Relaxed structures from a DFT study of Cl substituting for Mo at the coincidence interface of tetragonal MoSi2(110) with Ru(0001)

They can include metastable forms and reference structures, such as a clean host or a free molecule. Learned potentials proposed many of the starting structures, and made any amorphous part.

A periodic cell (ClMo41Ru76Si84), relaxed in r2SCAN with the first 40 atoms held:
202
Lattice="11.2827 3.9183 0 2.2264 11.755 0 -0.1415 0.4858 22.0889" pbc="T T T"
Ru 4.517 6.763 18.339
Ru 7.718 11.385 18.328
Ru 2.118 11.882 18.348
Ru 8.414 4.146 18.404
Ru 5.794 4.339 18.433
Ru 3.049 4.601 18.406
Ru 10.044 6.391 18.44
Ru 10.327 11.201 18.42
Ru 9.198 13.716 18.431
Ru 4.152 2.087 18.53
Ru 1.459 2.294 18.458
Ru 1.868 7.049 18.457
Ru 11.603 8.72 18.48
Ru 8.821 8.961 18.473
Ru 7.291 6.722 18.571
Ru 6.128 9.218 18.63
Ru 3.401 9.275 18.559
Ru 4.854 11.588 18.589
Ru 11.992 13.379 18.613
Si 0.218 2.161 20.59
Si 4.746 4.825 20.564
Si 9.343 4.796 20.554
Si 2.537 6.048 20.6
Si 4.74 10 20.601
Si 9.266 10.03 20.606
Si 9.257 12.56 20.561
Mo 2.497 3.477 20.746
Mo 4.809 7.426 20.72
Si 2.464 8.647 20.668
Si 7.117 8.63 20.689
Mo 2.495 11.251 20.725
Mo 6.958 11.342 20.727
Mo 11.532 11.267 20.733
Si 4.717 12.712 20.682
Si 4.84 2.19 20.785
Mo 7.038 3.479 20.784
Si 7.064 5.976 20.786
Mo 9.29 7.379 20.767
Si 11.446 14.008 20.783
Si 11.501 8.676 20.881
Si 3.815 6.232 0.831
Si 6.039 10.14 0.836
Si 3.768 11.431 0.839
Si 8.28 11.441 0.836
Si 1.541 2.303 0.863
Si 6.088 2.314 0.891
Si 3.799 3.608 0.853
Si 8.328 3.604 0.86
Mo 1.553 4.921 0.88
Mo 6.054 4.92 0.887
Mo 10.582 4.905 0.887
Si 8.329 6.22 0.88
Si 1.528 7.518 0.859
Si 6.053 7.527 0.86
Si 10.541 7.51 0.913
Mo 3.795 8.825 0.866
Mo 8.297 8.844 0.869
Si 10.566 10.141 0.855
Mo 10.553 12.731 0.878
Mo 6.023 12.756 0.867
Si 12.826 14.051 0.87
Si 0.423 1.611 3.118
Mo 2.691 2.931 3.125
Mo 7.214 2.928 3.134
Si 4.957 4.243 3.128
Si 9.479 4.238 3.131
Si 2.682 5.534 3.131
Si 7.187 5.533 3.126
Mo 4.941 6.847 3.134
Mo 9.455 6.848 3.142
Si 2.696 8.159 3.117
Si 7.204 8.165 3.116
Si 11.732 8.159 3.131
Si 4.924 9.449 3.112
Si 9.438 9.457 3.121
Mo 2.671 10.76 3.13
Mo 7.186 10.765 3.124
Mo 11.708 10.762 3.134
Si 4.933 12.076 3.103
Si 9.453 12.071 3.123
Si 7.165 13.37 3.103
Si 11.686 13.364 3.122
Mo 6.061 12.711 5.342
Si 1.586 2.255 5.385
Si 6.127 2.268 5.356
Si 8.342 3.548 5.408
Si 3.827 3.554 5.391
Mo 1.584 4.849 5.389
Mo 6.094 4.859 5.391
Mo 10.61 4.852 5.392
Si 3.841 6.176 5.383
Si 8.355 6.171 5.387
Si 1.563 7.467 5.375
Si 6.066 7.468 5.381
Si 10.588 7.461 5.396
Mo 3.821 8.789 5.392
Mo 8.338 8.782 5.379
Si 6.087 10.095 5.393
Si 10.613 10.094 5.385
Si 3.791 11.378 5.356
Si 8.318 11.383 5.391
Mo 10.581 12.706 5.387
Si 12.86 14.011 5.398
Si 4.924 12.06 7.489
Si 7.2 13.382 7.474
Mo 4.963 6.791 7.634
Mo 9.499 6.779 7.629
Si 7.245 8.117 7.601
Si 11.752 8.104 7.638
Si 9.481 9.406 7.615
Mo 7.206 10.737 7.605
Mo 11.747 10.718 7.595
Si 11.706 13.308 7.621
Si 0.475 1.583 7.704
Mo 2.728 2.869 7.66
Mo 7.211 2.867 7.693
Si 4.975 4.186 7.695
Si 9.518 4.19 7.665
Si 2.703 5.485 7.669
Si 7.234 5.479 7.655
Si 2.716 8.101 7.656
Si 4.989 9.422 7.701
Mo 2.746 10.738 7.7
Si 9.456 12.011 7.678
Si 6.203 7.285 9.738
Mo 8.4 8.72 9.792
Si 10.723 10.024 9.785
Cl 6.554 12.154 9.752
Mo 10.638 12.581 9.826
Si 12.774 13.867 9.833
Mo 1.581 4.79 9.869
Mo 6.121 4.845 9.864
Mo 10.661 4.822 9.884
Si 10.571 7.465 9.855
Mo 3.847 8.675 9.864
Si 3.894 3.576 10.006
Si 8.456 3.672 10.002
Si 3.811 6.148 9.96
Si 1.639 2.257 10.06
Si 8.396 6.114 10.096
Si 1.62 7.364 10.144
Si 3.592 11.125 10.187
Si 8.618 11.079 10.227
Si 8.755 14.028 10.168
Si 6.137 9.551 10.334
Ru 11.402 7.099 12.009
Ru 1.387 0.797 12.056
Ru 5.486 2.927 12.058
Ru 2.838 3.083 12.082
Ru 5.898 7.6 12.126
Ru 10.204 9.608 12.1
Ru 2.082 10.284 12.101
Ru 10.569 14.338 12.125
Ru 7.199 5.116 12.236
Ru 4.384 5.333 12.15
Ru 8.695 7.341 12.189
Ru 3.201 7.755 12.246
Ru 7.546 9.877 12.23
Ru 4.772 10.106 12.16
Ru 11.758 11.93 12.224
Ru 9.102 12.17 12.228
Ru 6.318 12.329 12.247
Ru 9.802 4.922 12.28
Ru 1.695 5.593 12.265
Ru 11.54 8.724 14.232
Ru 4.173 2.15 14.254
Ru 1.454 2.343 14.264
Ru 8.435 4.174 14.33
Ru 5.763 4.407 14.294
Ru 2.974 4.598 14.259
Ru 10.029 6.499 14.265
Ru 7.26 6.714 14.265
Ru 4.548 6.879 14.255
Ru 8.823 8.93 14.306
Ru 6.064 9.159 14.272
Ru 3.345 9.365 14.275
Ru 10.363 11.179 14.251
Ru 7.606 11.441 14.296
Ru 4.883 11.642 14.266
Ru 2.15 11.834 14.253
Ru 11.921 13.494 14.266
Ru 9.127 13.753 14.27
Ru 1.796 7.109 14.353
Ru 2.885 3.016 16.345
Ru 9.883 4.891 16.296
Ru 4.435 5.259 16.277
Ru 9.079 12.12 16.28
Ru 5.585 2.804 16.378
Ru 7.161 5.144 16.396
Ru 1.695 5.496 16.378
Ru 11.455 7.145 16.38
Ru 8.714 7.352 16.364
Ru 5.968 7.574 16.395
Ru 3.257 7.79 16.362
Ru 10.252 9.602 16.383
Ru 7.495 9.805 16.361
Ru 4.775 10.037 16.371
Ru 2.053 10.241 16.381
Ru 11.766 11.898 16.355
Ru 6.301 12.301 16.395
Ru 3.592 12.496 16.352
Ru 10.63 14.322 16.377

A periodic cell (ClMo41Ru76Si84), relaxed in r2SCAN with the first 40 atoms held:
202
Lattice="11.2827 3.9183 0 2.2264 11.755 0 -0.1415 0.4858 22.0889" pbc="T T T"
Ru 4.517 6.763 18.339
Ru 7.718 11.385 18.328
Ru 2.118 11.882 18.348
Ru 8.414 4.146 18.404
Ru 5.794 4.339 18.433
Ru 3.049 4.601 18.406
Ru 10.044 6.391 18.44
Ru 10.327 11.201 18.42
Ru 9.198 13.716 18.431
Ru 4.152 2.087 18.53
Ru 1.459 2.294 18.458
Ru 1.868 7.049 18.457
Ru 11.603 8.72 18.48
Ru 8.821 8.961 18.473
Ru 7.291 6.722 18.571
Ru 6.128 9.218 18.63
Ru 3.401 9.275 18.559
Ru 4.854 11.588 18.589
Ru 11.992 13.379 18.613
Si 0.218 2.161 20.59
Si 4.746 4.825 20.564
Si 9.343 4.796 20.554
Si 2.537 6.048 20.6
Si 4.74 10 20.601
Si 9.266 10.03 20.606
Si 9.257 12.56 20.561
Mo 2.497 3.477 20.746
Mo 4.809 7.426 20.72
Si 2.464 8.647 20.668
Si 7.117 8.63 20.689
Mo 2.495 11.251 20.725
Mo 6.958 11.342 20.727
Mo 11.532 11.267 20.733
Si 4.717 12.712 20.682
Si 4.84 2.19 20.785
Mo 7.038 3.479 20.784
Si 7.064 5.976 20.786
Mo 9.29 7.379 20.767
Si 11.446 14.008 20.783
Si 11.501 8.676 20.881
Si 3.799 6.279 0.831
Si 6.021 10.189 0.84
Si 3.753 11.481 0.844
Si 8.263 11.492 0.837
Si 1.527 2.349 0.869
Si 6.068 2.362 0.897
Si 3.785 3.655 0.855
Si 8.31 3.652 0.864
Mo 1.538 4.967 0.875
Mo 6.039 4.968 0.888
Mo 10.568 4.955 0.888
Si 8.311 6.268 0.883
Si 1.509 7.567 0.856
Si 6.039 7.577 0.857
Si 10.521 7.558 0.912
Mo 3.78 8.873 0.863
Mo 8.28 8.893 0.868
Si 10.547 10.19 0.855
Mo 6.008 12.802 0.872
Mo 10.535 12.78 0.877
Si 12.81 14.103 0.872
Si 0.394 1.704 3.125
Mo 2.661 3.02 3.129
Mo 7.18 3.02 3.14
Si 4.927 4.333 3.133
Si 9.448 4.332 3.132
Si 2.648 5.628 3.118
Si 7.157 5.626 3.132
Mo 4.91 6.939 3.128
Mo 9.423 6.94 3.142
Si 2.66 8.252 3.109
Si 7.172 8.255 3.119
Si 11.694 8.251 3.117
Si 4.889 9.544 3.116
Si 9.404 9.549 3.117
Mo 2.641 10.855 3.133
Mo 7.152 10.861 3.129
Mo 11.672 10.857 3.125
Si 4.902 12.171 3.129
Si 9.417 12.166 3.125
Si 7.132 13.466 3.13
Si 11.653 13.457 3.118
Mo 1.526 4.99 5.349
Si 1.541 2.394 5.4
Si 6.069 2.399 5.403
Si 3.781 3.687 5.395
Si 8.301 3.686 5.391
Mo 6.045 5.002 5.396
Mo 10.561 5.003 5.394
Si 3.801 6.313 5.356
Si 8.317 6.31 5.405
Si 1.513 7.607 5.371
Si 6.016 7.598 5.392
Si 10.548 7.6 5.408
Mo 3.776 8.91 5.383
Mo 8.295 8.906 5.373
Si 6.038 10.235 5.385
Si 10.554 10.223 5.378
Si 3.756 11.525 5.386
Si 8.264 11.524 5.387
Mo 6.015 12.85 5.39
Mo 10.537 12.832 5.381
Si 12.814 14.147 5.382
Si 2.633 5.647 7.501
Mo 7.186 3.079 7.649
Si 7.197 8.303 7.583
Si 11.727 8.303 7.638
Si 4.901 9.591 7.635
Si 9.408 9.594 7.638
Mo 2.65 10.891 7.635
Mo 7.143 10.896 7.609
Mo 11.654 10.894 7.581
Si 9.398 12.198 7.647
Si 7.141 13.503 7.647
Si 11.652 13.497 7.612
Si 0.429 1.758 7.698
Mo 2.664 3.057 7.66
Si 4.899 4.372 7.7
Si 9.454 4.373 7.677
Si 7.171 5.663 7.664
Mo 4.891 6.956 7.671
Mo 9.474 6.992 7.705
Si 2.637 8.253 7.684
Si 4.911 12.205 7.662
Si 6.138 7.748 9.719
Mo 3.796 9.001 9.844
Mo 8.265 8.978 9.828
Mo 10.559 12.845 9.824
Si 8.379 14.058 9.819
Si 12.724 14.269 9.816
Mo 6.059 5.037 9.887
Mo 10.609 5.005 9.879
Si 10.393 10.404 9.851
Si 3.822 11.501 9.887
Mo 6.045 12.874 9.879
Si 3.952 3.614 10.037
Si 8.297 6.267 9.999
Si 8.2 11.527 10.041
Si 1.573 2.433 10.051
Si 8.325 3.757 10.101
Cl 1.875 5.642 10.058
Si 10.356 7.678 10.084
Si 1.572 7.922 10.114
Si 6.059 10.276 10.077
Si 4.162 6.598 10.298
Ru 5.59 2.822 12.012
Ru 11.465 7.019 12.008
Ru 10.24 9.498 12.013
Ru 3.61 12.448 12.048
Ru 2.898 2.975 12.094
Ru 8.729 7.258 12.133
Ru 5.953 7.452 12.112
Ru 2.108 10.193 12.106
Ru 7.228 5.01 12.229
Ru 4.399 5.184 12.193
Ru 3.19 7.733 12.232
Ru 7.49 9.812 12.207
Ru 4.796 9.989 12.197
Ru 11.735 11.864 12.21
Ru 9.133 12.075 12.202
Ru 10.587 14.271 12.202
Ru 9.851 4.814 12.291
Ru 1.716 5.439 12.33
Ru 6.354 12.149 12.264
Ru 7.286 6.638 14.249
Ru 10.366 11.083 14.241
Ru 2.179 11.77 14.245
Ru 4.204 2.065 14.252
Ru 1.482 2.283 14.261
Ru 5.775 4.34 14.286
Ru 3.003 4.505 14.285
Ru 10.034 6.438 14.258
Ru 4.549 6.817 14.257
Ru 1.807 7.043 14.321
Ru 11.519 8.651 14.253
Ru 8.818 8.883 14.278
Ru 6.075 9.073 14.253
Ru 3.369 9.312 14.301
Ru 7.649 11.345 14.32
Ru 4.885 11.575 14.28
Ru 11.945 13.427 14.258
Ru 9.139 13.669 14.253
Ru 8.455 4.121 14.352
Ru 9.898 4.855 16.297
Ru 4.447 5.219 16.287
Ru 11.779 11.854 16.345
Ru 9.096 12.081 16.282
Ru 5.6 2.765 16.373
Ru 2.895 2.972 16.352
Ru 7.168 5.11 16.388
Ru 1.697 5.462 16.382
Ru 11.46 7.109 16.378
Ru 8.716 7.319 16.352
Ru 5.98 7.532 16.388
Ru 3.258 7.754 16.359
Ru 10.25 9.565 16.384
Ru 7.496 9.759 16.369
Ru 4.79 9.997 16.376
Ru 2.063 10.209 16.383
Ru 6.314 12.261 16.381
Ru 3.6 12.465 16.354
Ru 10.64 14.28 16.377

A periodic cell (ClMo41Ru76Si84), relaxed in r2SCAN with the first 40 atoms held:
202
Lattice="11.2827 3.9183 0 2.2264 11.755 0 -0.1415 0.4858 22.0889" pbc="T T T"
Ru 4.517 6.763 18.339
Ru 7.718 11.385 18.328
Ru 2.118 11.882 18.348
Ru 8.414 4.146 18.404
Ru 5.794 4.339 18.433
Ru 3.049 4.601 18.406
Ru 10.044 6.391 18.44
Ru 10.327 11.201 18.42
Ru 9.198 13.716 18.431
Ru 4.152 2.087 18.53
Ru 1.459 2.294 18.458
Ru 1.868 7.049 18.457
Ru 11.603 8.72 18.48
Ru 8.821 8.961 18.473
Ru 7.291 6.722 18.571
Ru 6.128 9.218 18.63
Ru 3.401 9.275 18.559
Ru 4.854 11.588 18.589
Ru 11.992 13.379 18.613
Si 0.218 2.161 20.59
Si 4.746 4.825 20.564
Si 9.343 4.796 20.554
Si 2.537 6.048 20.6
Si 4.74 10 20.601
Si 9.266 10.03 20.606
Si 9.257 12.56 20.561
Mo 2.497 3.477 20.746
Mo 4.809 7.426 20.72
Si 2.464 8.647 20.668
Si 7.117 8.63 20.689
Mo 2.495 11.251 20.725
Mo 6.958 11.342 20.727
Mo 11.532 11.267 20.733
Si 4.717 12.712 20.682
Si 4.84 2.19 20.785
Mo 7.038 3.479 20.784
Si 7.064 5.976 20.786
Mo 9.29 7.379 20.767
Si 11.446 14.008 20.783
Si 11.501 8.676 20.881
Si 3.776 6.262 0.833
Si 6 10.172 0.837
Si 3.732 11.463 0.845
Si 8.241 11.474 0.841
Si 1.506 2.334 0.862
Si 6.044 2.345 0.893
Si 3.761 3.638 0.861
Si 8.286 3.634 0.862
Mo 6.013 4.95 0.884
Mo 10.544 4.937 0.881
Mo 1.516 4.95 0.882
Si 8.289 6.253 0.878
Si 1.487 7.549 0.861
Si 10.503 7.545 0.914
Si 6.014 7.56 0.862
Mo 3.757 8.853 0.864
Mo 8.258 8.877 0.869
Si 10.526 10.173 0.854
Mo 5.985 12.786 0.872
Mo 10.512 12.761 0.876
Si 12.789 14.084 0.87
Si 0.357 1.674 3.107
Mo 2.618 2.99 3.136
Mo 7.136 2.987 3.132
Si 4.881 4.302 3.137
Si 9.406 4.299 3.11
Si 2.605 5.596 3.137
Si 7.111 5.596 3.121
Mo 4.866 6.907 3.133
Mo 9.381 6.911 3.133
Si 2.619 8.219 3.115
Si 7.131 8.224 3.118
Si 11.657 8.223 3.131
Si 4.848 9.513 3.118
Si 9.365 9.517 3.124
Mo 2.6 10.819 3.124
Mo 7.11 10.828 3.131
Mo 11.632 10.823 3.134
Si 4.86 12.136 3.122
Si 9.376 12.135 3.126
Si 7.089 13.431 3.131
Si 11.612 13.423 3.116
Mo 10.509 4.947 5.347
Si 1.478 2.343 5.409
Si 6.002 2.351 5.399
Si 3.703 3.634 5.405
Si 8.225 3.635 5.357
Mo 1.47 4.946 5.39
Mo 5.981 4.944 5.39
Si 3.725 6.262 5.381
Si 8.241 6.262 5.383
Si 1.446 7.556 5.384
Si 5.954 7.552 5.386
Si 10.49 7.556 5.392
Mo 3.71 8.873 5.39
Mo 8.235 8.866 5.377
Si 5.983 10.184 5.394
Si 10.503 10.184 5.392
Si 3.701 11.477 5.382
Si 8.209 11.474 5.388
Mo 5.953 12.794 5.388
Mo 10.474 12.794 5.385
Si 12.746 14.094 5.376
Si 9.387 4.319 7.486
Mo 4.821 6.894 7.627
Mo 9.352 6.931 7.6
Si 7.113 8.233 7.6
Si 9.328 9.535 7.635
Mo 2.575 10.81 7.637
Mo 7.075 10.839 7.625
Mo 11.6 10.838 7.634
Si 7.028 13.433 7.615
Si 11.576 13.465 7.649
Si 0.276 1.657 7.66
Mo 2.52 2.971 7.711
Mo 7.108 3.025 7.67
Si 4.835 4.307 7.652
Si 2.552 5.593 7.682
Si 7.119 5.607 7.693
Si 2.576 8.207 7.654
Si 11.583 8.219 7.672
Si 4.838 9.519 7.651
Si 4.806 12.126 7.685
Si 9.333 12.142 7.654
Si 5.912 7.646 9.722
Mo 8.19 8.896 9.848
Si 10.412 10.299 9.808
Mo 10.448 12.788 9.839
Si 8.14 13.901 9.767
Si 3.712 3.705 9.946
Mo 1.395 4.947 9.882
Mo 5.904 5.009 9.867
Mo 3.72 8.841 9.861
Si 3.652 11.352 9.949
Mo 5.922 12.807 9.868
Si 12.727 13.871 9.868
Si 1.48 7.471 10.044
Si 10.382 7.704 9.986
Si 5.977 10.204 10.007
Si 1.525 2.369 10.147
Cl 9.769 4.752 10.078
Si 3.653 6.278 10.064
Si 7.97 6.402 10.099
Si 8.132 11.456 10.126
Si 7.82 3.52 10.219
Ru 5.658 2.864 11.997
Ru 11.485 7.11 12.023
Ru 10.307 9.531 12.012
Ru 3.696 12.49 12.011
Ru 2.952 3.039 12.092
Ru 8.8 7.289 12.148
Ru 6.013 7.507 12.136
Ru 2.169 10.225 12.095
Ru 7.258 5.052 12.213
Ru 4.459 5.277 12.201
Ru 3.278 7.714 12.235
Ru 7.537 9.851 12.192
Ru 4.851 10.031 12.158
Ru 11.8 11.905 12.184
Ru 9.17 12.1 12.235
Ru 10.653 14.266 12.248
Ru 1.809 5.556 12.281
Ru 6.424 12.213 12.267
Ru 9.962 4.838 12.352
Ru 4.245 2.105 14.241
Ru 11.601 8.698 14.232
Ru 6.118 9.115 14.242
Ru 10.423 11.12 14.241
Ru 1.505 2.319 14.258
Ru 8.499 4.152 14.329
Ru 5.808 4.367 14.292
Ru 3.034 4.553 14.279
Ru 10.091 6.494 14.274
Ru 7.346 6.667 14.253
Ru 4.609 6.848 14.256
Ru 1.853 7.086 14.341
Ru 8.866 8.914 14.264
Ru 3.413 9.328 14.295
Ru 7.684 11.375 14.335
Ru 4.931 11.6 14.261
Ru 2.26 11.776 14.265
Ru 12.008 13.454 14.276
Ru 9.178 13.7 14.26
Ru 2.919 2.99 16.348
Ru 9.924 4.871 16.292
Ru 4.472 5.237 16.285
Ru 9.122 12.099 16.282
Ru 5.62 2.784 16.372
Ru 7.19 5.123 16.387
Ru 1.723 5.482 16.38
Ru 11.487 7.13 16.383
Ru 8.743 7.34 16.357
Ru 6.005 7.552 16.389
Ru 3.29 7.769 16.362
Ru 10.274 9.584 16.381
Ru 7.524 9.774 16.362
Ru 4.816 10.015 16.371
Ru 2.096 10.222 16.392
Ru 11.801 11.873 16.353
Ru 6.334 12.281 16.378
Ru 3.631 12.482 16.357
Ru 10.663 14.299 16.38

A periodic cell (ClMo41Ru76Si84), relaxed in r2SCAN with the first 40 atoms held:
202
Lattice="11.2827 3.9183 0 2.2264 11.755 0 -0.1415 0.4858 22.0889" pbc="T T T"
Ru 4.517 6.763 18.339
Ru 7.718 11.385 18.328
Ru 2.118 11.882 18.348
Ru 8.414 4.146 18.404
Ru 5.794 4.339 18.433
Ru 3.049 4.601 18.406
Ru 10.044 6.391 18.44
Ru 10.327 11.201 18.42
Ru 9.198 13.716 18.431
Ru 4.152 2.087 18.53
Ru 1.459 2.294 18.458
Ru 1.868 7.049 18.457
Ru 11.603 8.72 18.48
Ru 8.821 8.961 18.473
Ru 7.291 6.722 18.571
Ru 6.128 9.218 18.63
Ru 3.401 9.275 18.559
Ru 4.854 11.588 18.589
Ru 11.992 13.379 18.613
Si 0.218 2.161 20.59
Si 4.746 4.825 20.564
Si 9.343 4.796 20.554
Si 2.537 6.048 20.6
Si 4.74 10 20.601
Si 9.266 10.03 20.606
Si 9.257 12.56 20.561
Mo 2.497 3.477 20.746
Mo 4.809 7.426 20.72
Si 2.464 8.647 20.668
Si 7.117 8.63 20.689
Mo 2.495 11.251 20.725
Mo 6.958 11.342 20.727
Mo 11.532 11.267 20.733
Si 4.717 12.712 20.682
Si 4.84 2.19 20.785
Mo 7.038 3.479 20.784
Si 7.064 5.976 20.786
Mo 9.29 7.379 20.767
Si 11.446 14.008 20.783
Si 11.501 8.676 20.881
Si 3.797 6.259 0.834
Si 6.022 10.17 0.84
Si 3.752 11.46 0.847
Si 8.264 11.472 0.839
Si 1.526 2.331 0.866
Si 6.068 2.342 0.896
Si 3.783 3.636 0.856
Si 8.31 3.632 0.864
Mo 1.538 4.947 0.88
Mo 6.036 4.949 0.885
Mo 10.567 4.935 0.886
Si 8.311 6.249 0.88
Si 1.51 7.547 0.86
Si 10.524 7.54 0.914
Si 6.036 7.556 0.86
Mo 3.78 8.853 0.865
Mo 8.281 8.874 0.869
Si 10.548 10.171 0.856
Mo 6.007 12.784 0.873
Mo 10.535 12.759 0.877
Si 12.811 14.082 0.872
Si 0.394 1.665 3.123
Mo 2.659 2.985 3.135
Mo 7.179 2.984 3.134
Si 4.924 4.295 3.133
Si 9.449 4.292 3.128
Si 2.645 5.593 3.134
Si 7.156 5.585 3.125
Mo 4.908 6.899 3.132
Mo 9.422 6.904 3.139
Si 2.662 8.214 3.116
Si 7.17 8.218 3.114
Si 11.697 8.217 3.133
Si 4.891 9.507 3.116
Si 9.406 9.512 3.119
Mo 2.64 10.815 3.133
Mo 7.155 10.822 3.131
Mo 11.675 10.816 3.13
Si 4.901 12.131 3.124
Si 9.422 12.132 3.135
Si 7.132 13.426 3.126
Si 11.655 13.42 3.119
Si 1.542 2.339 5.396
Si 6.064 2.338 5.387
Si 3.766 3.63 5.399
Si 8.308 3.625 5.383
Mo 6.044 4.933 5.395
Mo 10.564 4.94 5.383
Mo 1.517 4.951 5.394
Si 8.311 6.245 5.388
Si 3.787 6.254 5.381
Si 6.019 7.543 5.38
Si 10.541 7.541 5.392
Si 1.509 7.558 5.377
Mo 3.778 8.86 5.382
Mo 8.288 8.858 5.374
Si 6.046 10.181 5.391
Si 10.558 10.176 5.381
Si 3.763 11.47 5.38
Si 8.272 11.47 5.393
Mo 6.022 12.779 5.382
Mo 10.538 12.779 5.383
Si 12.806 14.086 5.417
Mo 2.643 2.992 7.646
Si 4.902 4.304 7.65
Mo 4.897 6.902 7.631
Mo 9.431 6.878 7.636
Si 2.648 8.215 7.643
Si 7.188 8.215 7.599
Si 11.671 8.186 7.649
Si 4.915 9.515 7.64
Si 9.39 9.497 7.604
Mo 2.682 10.828 7.625
Mo 11.673 10.812 7.641
Si 9.439 12.147 7.623
Si 7.115 13.426 7.615
Si 0.411 1.675 7.675
Mo 7.179 2.997 7.651
Si 9.459 4.281 7.66
Si 2.636 5.587 7.685
Si 7.168 5.596 7.657
Mo 7.177 10.843 7.67
Si 4.903 12.142 7.674
Si 11.631 13.405 7.749
Si 5.971 2.396 9.71
Si 6.07 7.559 9.739
Si 10.52 10.09 9.709
Mo 8.295 8.837 9.819
Si 12.796 14.074 9.757
Mo 1.474 4.885 9.885
Mo 10.607 4.902 9.879
Mo 6.02 4.995 9.869
Si 10.456 7.559 9.929
Mo 3.795 8.852 9.853
Si 3.788 11.383 9.947
Mo 6.012 12.865 9.872
Si 1.536 2.323 10.024
Si 3.783 3.701 9.96
Si 8.296 3.823 10.041
Si 3.791 6.278 10.031
Si 8.285 6.252 10.011
Si 1.649 7.414 10.042
Si 6.004 10.088 10.036
Si 7.996 11.337 10.205
Cl 10.488 12.759 10.63
Ru 5.597 2.836 11.959
Ru 11.444 7.053 12.004
Ru 10.262 9.563 11.982
Ru 2.104 10.228 12.04
Ru 3.616 12.495 12.047
Ru 2.884 3.022 12.061
Ru 7.222 5.071 12.214
Ru 4.416 5.262 12.175
Ru 8.73 7.297 12.154
Ru 5.945 7.519 12.15
Ru 3.238 7.717 12.224
Ru 7.494 9.823 12.197
Ru 4.796 10.03 12.173
Ru 11.876 11.822 12.184
Ru 9.016 12.043 12.243
Ru 10.58 14.427 12.19
Ru 9.84 4.869 12.29
Ru 1.766 5.544 12.283
Ru 6.359 12.207 12.282
Ru 4.209 2.101 14.247
Ru 11.559 8.701 14.227
Ru 2.174 11.789 14.232
Ru 1.48 2.313 14.252
Ru 5.775 4.356 14.277
Ru 3.003 4.545 14.27
Ru 10.047 6.475 14.262
Ru 7.293 6.674 14.256
Ru 4.563 6.839 14.26
Ru 1.822 7.081 14.35
Ru 8.84 8.908 14.269
Ru 6.069 9.113 14.263
Ru 3.36 9.338 14.275
Ru 10.385 11.126 14.257
Ru 7.632 11.363 14.35
Ru 4.886 11.595 14.28
Ru 11.944 13.452 14.269
Ru 9.147 13.704 14.275
Ru 8.451 4.156 14.352
Ru 2.899 2.989 16.345
Ru 9.905 4.873 16.295
Ru 4.449 5.232 16.282
Ru 9.097 12.097 16.287
Ru 3.598 12.479 16.348
Ru 5.596 2.783 16.375
Ru 7.166 5.125 16.39
Ru 1.706 5.475 16.38
Ru 11.466 7.129 16.374
Ru 8.724 7.34 16.354
Ru 5.982 7.551 16.391
Ru 3.269 7.772 16.362
Ru 10.256 9.576 16.381
Ru 7.501 9.767 16.369
Ru 4.783 10.011 16.374
Ru 2.068 10.225 16.381
Ru 11.781 11.872 16.351
Ru 6.306 12.279 16.389
Ru 10.644 14.302 16.38
